According to HSE06 hybrid DFT, a Pt atom occupying a Ga lattice site in As1 Ga1 (charge -2, spin 1/2, about Cs symmetry, nucleus: Ga with 4 As at 2.43 to 2.47 Å, 3.84 Å from the atom with the most spin, mean of 2 alike) (remark: the isotropic part lacks core polarization) has a ⁶⁹Ga principal hyperfine coupling constant (smallest in magnitude) of 119 MHz, an intermediate-magnitude principal value of the ⁶⁹Ga hyperfine tensor of 122 MHz and a ⁶⁹Ga A-tensor eigenvalue of largest magnitude of 137 MHz.